DFT results

HSE06 predicts that tetragonal LuInV2O8 in I-4 has a lowest zone-center optical phonon frequency (negative if imaginary) of 118.3 cm⁻¹. PBEsol predicts that VAg in Pmma has a density of electronic states g(E) within roughly 0.2 eV on either side of the Fermi level of 0.960 states/eV per atom, an average Fermi velocity of 2.970 10⁵ m/s, an isotropic shear modulus μ (Hill approximation) of 44.00 GPa, a VRH-averaged elastic modulus E of 121.0 GPa, a free-carrier plasma energy averaged over all directions of 4.058 eV and a directionally averaged resistivity–mean free path product of 10.66 10⁻¹⁶ Ω m². PBEsol gives orthorhombic V2Ni in Fmmm a transverse sound velocity vt of the polycrystalline aggregate of 3.134 km/s and a ΘD (elastic) of 458.9 K. PET-MAD-S 1.6 (machine-learned potential) predicts that cubic Cs2ZnPbCl6 in Fm-3m has an isotropic shear modulus μ (Hill approximation) of 13.53 GPa, a VRH-averaged elastic modulus E of 35.58 GPa, a single-crystal elastic constant C11 of 54.97 GPa, a single-crystal elastic constant C12 of 20.58 GPa, a single-crystal elastic constant C44 of 11.51 GPa and a ν (Hill average) of 0.315. PET-OMAD-S (machine-learned potential) predicts that rhombohedral Ag2Pd3Sn2 in R3m has a B0 of 118 GPa. r2SCAN predicts that MgZnS2 in P3m1 (-1.2% biaxial strain in the (0001) plane) has a lattice strain perpendicular to the (0001) planes of 0.874 %. r2SCAN gives monoclinic MgSn2HgTe4 in P2/m a ΘD (elastic) of 169.6 K. SG4 predicts that orthorhombic BaSrIn2N2 in Imma has a V/N of 22 Å³ per atom.